DFT results

Q: What does r2SCAN give for a 2D form of GeS (remark: doubtful)?
A: The electron affinity is 3.92 eV.

Q: What does r2SCAN+rVV10 give for F substituting for O in trigonal Na2SO3 (P-3) (1 out of 18)?
A: The calculated gap between filled and empty levels is 1.512 eV.

Q: What does r2SCAN+D3(BJ) give for a 2D form of orthorhombic SrThBr6 (Pmma) (2L)?
A: The cleavage energy is 0.23 J/m2.

Task: estimate the r2SCAN result for the (100) face of monoclinic Sc5SbSe5 (C2/m) (film thickness 11.5 Å).
Answer: mean distance to the nearest neighbour 2.643 Å, distance between the film's outermost nuclei 10.14 Å and shortest distance between two atoms 2.556 Å

Task: estimate the PBEsol result for monoclinic RbAg2AuSe2 (C2/m).
Answer: mean electronic relative permittivity 6.172 and long-wavelength refractive index (mean over directions) 2.484

Task: estimate the LDA result for the (010) surface of Cu2CdGeS3Se (Cm) (3.9 Å film).
Answer: electron affinity 4.22 eV

Task: estimate the HSE06 result for Zn substituting for Ru in RuAl2 (Fddd) (1 in 8).
Answer: calculated gap between filled and empty levels 0.000 eV

Task: estimate the LDA result for Ag substituting for Li (next to 6 Cl) in cubic Li4Cl3Br (Pm-3m) (1 out of 16) (remark: doubtful: it includes the strain energy of another functional's geometry).
Answer: substitution energy 3.19 eV

Q: What does HSE06 give for TaRuRhGa (I-4m2)?
A: The calculated band gap is 0.00 eV.

Task: estimate the HSE06 result for Mg2Cd2SeTe3 (Amm2).
Answer: energy of formation -0.86 eV/atom

Task: estimate the PBEsol result for rhombohedral BaPtZnIn (R3m).
Answer: elastic Debye temperature 167.9 K

Task: estimate the LDA result for Bi substituting for Sb (site 3 of 3) in trigonal In2Al4As3Sb3 (P3m1) (1 out of 12) (remark: doubtful: it includes the strain energy of another functional's geometry).
Answer: substitution energy 0.51 eV

Q: What does BEEF-vdW give for the (100) face of tetragonal K2NaNbO4 (I-4) (film thickness 8.6 Å)?
A: The ionization energy is 4.75 eV.

Q: What does PBEsol give for the (001) face of orthorhombic ZrNb2Mo2 (Cmcm) (film thickness 4.7 Å)?
A: The density of states within about 0.2 eV of the Fermi level is 1.265 states/eV per atom.

Task: estimate the PBEsol result for monoclinic FrAsSe3 (P21).
Answer: lowest optical phonon at the zone centre (negative if imaginary) 23.62 cm⁻¹, mean electronic relative permittivity 6.842 and long-wavelength refractive index (mean over directions) 2.616

Task: estimate the rev-vdW-DF2 result for a neutral missing Au atom in tetragonal Sr2AuBi (P4/mmm) (32-atom supercell).
Answer: density of states within about 0.4 eV of the Fermi level 0.347 states/eV per atom